## amorphous InGaZnO4 (cooled at 270 K/ps), Zn atom (bonded to 4 O; 3.58 Å from the defect) at an O vacancy holding one H (charge -1; as H on metal; the missing O was bonded to 2 In, 1 Ga and 1 Zn; nearest metals Zn at 1.8 Å, In at 1.8 Å, Ga at 1.9 Å, In at 2.7 Å and Ga at 3.3 Å)
DFT-r2SCAN results
remark: such values missed their lab check; a learned potential made the glass; it may ionize in a larger cell; metals trap two of the electrons, and in HSE06 such forms are almost never as stable as charge +1; includes a lasting rearrangement of the glass
C_Q (e²qQ/h) of ⁶⁷Zn: 33.6 MHz
EFG tensor asymmetry: 0.81

## a-InGaZnO (In:Ga:Zn = 5:1:3), Zn atom (bonded to 4 O; 2.56 Å from the defect) at interstitial H (charge -1; as a hydroxyl; nearest metals Zn at 2.6 Å, In at 2.6 Å, Zn at 3.0 Å, In at 3.0 Å and In at 3.2 Å)
LAK on r2SCAN geometries results
remark: such values missed their lab check; a learned potential made the glass; it may ionize in a larger cell; metals trap two of the electrons, and in HSE06 such forms are almost never as stable as charge +1; includes a lasting rearrangement of the glass
C_Q (e²qQ/h) of ⁶⁷Zn: -13.5 MHz

## a-InGaZnO (In:Ga:Zn = 5:1:6), Zn atom (bonded to 4 O at 1.95 to 2.09 Å), undefected host, quenched structure no. 1
DFT-r2SCAN results
remark: such values missed their lab check; a learned potential made the glass
C_Q (e²qQ/h) of ⁶⁷Zn: 21.9 MHz
EFG tensor asymmetry: 0.36

## a-In-Zn-O (cation ratio In:Zn = 1:1), Zn atom (bonded to 3 O; to 4 O without the defect; 1.76 Å from the defect) at an O vacancy (charge 0; the missing O was bonded to 3 In and 1 Zn; nearest metals Zn at 1.8 Å, In at 2.0 Å, In at 2.5 Å, In at 2.7 Å and Zn at 2.8 Å)
HSE06 on r2SCAN geometries results
remark: such values missed their lab check; a learned potential made the glass; the sign means little, as η is near 1
C_Q (e²qQ/h) of ⁶⁷Zn: -11.8 MHz

## a-In-Zn-O (cation ratio In:Zn = 1:3), Zn atom (bonded to 2 O and 1 H; to 4 O without the defect; 1.48 Å from the defect) at an O vacancy holding one H (charge -1; as H on metal; the missing O was bonded to 1 In and 3 Zn; nearest metals Zn at 1.5 Å, Zn at 1.8 Å, In at 2.0 Å, Zn at 2.5 Å and Zn at 3.1 Å)
HSE06 on r2SCAN geometries results
remark: such values missed their lab check; a learned potential made the glass; it may ionize in a larger cell; metals trap two of the electrons, and in HSE06 such forms are almost never as stable as charge +1
C_Q (e²qQ/h) of ⁶⁷Zn: 12.5 MHz

## a-In-Zn-O (cation ratio In:Zn = 1:5), Zn atom (bonded to 4 O; 3.86 Å from the defect) at an O vacancy holding one H (charge -1; as H on metal; the missing O was bonded to 1 In and 3 Zn; nearest metals Zn at 1.8 Å, Zn at 2.2 Å, In at 2.3 Å, Zn at 2.5 Å and Zn at 3.1 Å)
HSE06 on r2SCAN geometries results
remark: such values missed their lab check; a learned potential made the glass; it may ionize in a larger cell; metals trap two of the electrons, and in HSE06 such forms are almost never as stable as charge +1
C_Q (e²qQ/h) of ⁶⁷Zn: -23.1 MHz

## a-InGaZnO (In:Ga:Zn = 3:1:2), Zn atom (bonded to 4 O; 2.43 Å from the defect) at interstitial H (charge +1; as a hydroxyl; nearest metals Zn at 2.4 Å, In at 2.7 Å, In at 2.7 Å, In at 2.7 Å and Ga at 3.4 Å)
LAK on r2SCAN geometries results
remark: such values missed their lab check; a learned potential made the glass; the sign means little, as η is near 1
C_Q (e²qQ/h) of ⁶⁷Zn: -20.0 MHz

## a-InGaZnO (In:Ga:Zn = 1:1:2), Zn atom (bonded to 4 O at 1.89 to 2.13 Å), undefected host, quenched structure no. 3
LAK on r2SCAN geometries results
remark: such values missed their lab check; a learned potential made the glass
C_Q (e²qQ/h) of ⁶⁷Zn: 25.1 MHz

## a-InGaZnO (In:Ga:Zn = 1:3:2), Zn atom (bonded to 5 O; to 4 O without the defect; 3.42 Å from the defect) at an O vacancy (charge +2; the missing O was bonded to 1 In and 2 Ga; nearest metals Ga at 2.3 Å, In at 2.3 Å, Ga at 2.8 Å, Ga at 3.2 Å and Ga at 3.2 Å)
HSE06 on r2SCAN geometries results
remark: such values missed their lab check; a learned potential made the glass
C_Q (e²qQ/h) of ⁶⁷Zn: 17.9 MHz

## a-InGaZnO (In:Ga:Zn = 2:1:1), Zn atom (bonded to 4 O; to 5 O without the defect; 2.21 Å from the defect) at an O vacancy holding two H (charge 0; as two H on metals; the missing O was bonded to 1 In, 1 Ga and 2 Zn; nearest metals In at 1.9 Å, Ga at 2.0 Å, Zn at 2.1 Å, Zn at 2.2 Å and Zn at 3.6 Å)
DFT-r2SCAN results
remark: such values missed their lab check; a learned potential made the glass
C_Q (e²qQ/h) of ⁶⁷Zn: -21.8 MHz
EFG tensor asymmetry: 0.89

## amorphous Ga-Zn oxide (Ga:Zn = 1:1), Zn atom (bonded to 4 O at 1.91 to 2.02 Å), defect-free, quenched sample 2
DFT-r2SCAN results
remark: such values missed their lab check; a learned potential made the glass
C_Q (e²qQ/h) of ⁶⁷Zn: 20.7 MHz
EFG tensor asymmetry: 0.49

## amorphous In-Zn oxide (In:Zn = 1:2), Zn atom (bonded to 5 O at 1.99 to 2.21 Å), defect-free, quenched sample 2
r2SCAN with semicore states results
remark: such values missed their lab check; a learned potential made the glass
C_Q (e²qQ/h) of ⁶⁷Zn: 12.3 MHz

## amorphous In-Ga-Zn oxide (In:Ga:Zn = 2:1:3), Zn atom (bonded to 4 O; 3.53 Å from the defect) at an O vacancy holding two H (charge +2; as one H on metal and a hydroxyl; the missing O was bonded to 1 In and 2 Zn; nearest metals Zn at 1.9 Å, In at 2.2 Å, Zn at 2.4 Å, In at 3.1 Å and Zn at 3.6 Å)
DFT-r2SCAN results
remark: such values missed their lab check; a learned potential made the glass
C_Q (e²qQ/h) of ⁶⁷Zn: 21.7 MHz
EFG tensor asymmetry: 0.51

## a-InGaZnO (In:Ga:Zn = 3:1:1), Zn atom (bonded to 4 O at 1.92 to 2.21 Å), undefected host, quenched structure no. 2
LAK on r2SCAN geometries results
remark: such values missed their lab check; a learned potential made the glass
C_Q (e²qQ/h) of ⁶⁷Zn: 25.1 MHz

## amorphous In-Ga-Zn oxide (In:Ga:Zn = 1:1:4), Zn atom (bonded to 4 O; 2.46 Å from the defect) at interstitial H (charge -1; as H on metal; nearest metals Ga at 1.5 Å, In at 2.3 Å, Zn at 2.5 Å, Zn at 2.5 Å and Zn at 3.1 Å)
LAK on r2SCAN geometries results
remark: such values missed their lab check; a learned potential made the glass; usually not the lowest form at this charge; includes a lasting rearrangement of the glass
C_Q (e²qQ/h) of ⁶⁷Zn: 28.1 MHz

## a-InGaZnO (In:Ga:Zn = 4:2:3), Zn atom (bonded to 5 O; 3.08 Å from the defect) at an O vacancy holding one H (charge +1; as H on metal; the missing O was bonded to 3 In and 1 Zn; nearest metals In at 2.1 Å, In at 2.3 Å, Zn at 2.4 Å, In at 2.7 Å and Zn at 3.1 Å)
HSE06 on r2SCAN geometries results
remark: such values missed their lab check; a learned potential made the glass; the sign means little, as η is near 1
C_Q (e²qQ/h) of ⁶⁷Zn: -12.4 MHz

## a-InGaZnO (In:Ga:Zn = 1:3:6), Zn atom (bonded to 4 O at 1.92 to 2.03 Å), undefected host, quenched structure no. 2
HSE06 on r2SCAN geometries results
remark: such values missed their lab check; a learned potential made the glass
C_Q (e²qQ/h) of ⁶⁷Zn: -17.2 MHz